At the SevenNet-0 (machine-learned potential) level, Nb2Mo2CN2 [#44] shows a shear modulus (Hill average) of 81.86 GPa, a Young's modulus (Hill average) of 223.4 GPa, a Poisson's ratio (Hill average) of 0.365, a longitudinal speed of sound in a polycrystal of 6.785 km/s, a transverse speed of sound in a polycrystal of 3.130 km/s and an elastic Debye temperature of 460.3 K.
At the r2SCAN+SOC level, Zr6FeCd5 [Immm] (at 2 GPa) shows a theoretical band gap of 0.00 eV.
According to GGA-PBEsol, Nb2NiAl3 [#194] (+2.4% equibiaxial strain in (10-10)) has a volume of 15.1 Å³ per atom.
At the rev-vdW-DF2 level, V5ReRu4 [#123] shows a volume of 13.4 Å³ per atom.
According to GGA-PBEsol, Ge6S3Se2Te [#8] (+1.2% equibiaxial strain in (001)) has an energy relative to the unstrained cell of 2.173 meV/atom and a mean in-plane stress, positive in tension of 1.470 GPa.
According to r²SCAN, SnZnSSe [#10] has a density of 5.676 g/cm³, a mean distance to the nearest neighbour of 2.705 Å, a lattice constant a of 6.812 Å, a lattice constant b of 3.921 Å, a lattice constant c of 6.854 Å and a β of the conventional cell of 109.4 °.
According to LMBJ, Cu2MoTe4 [#121] has a hole mass (harmonic mean over directions) of 0.422 m_e.
According to PET-MAD-S 1.6+D3(BJ) (machine-learned potential), C5H3BrN2O2 [#1] (under 4 GPa pressure) has a volume of 9.9 Å³ per atom.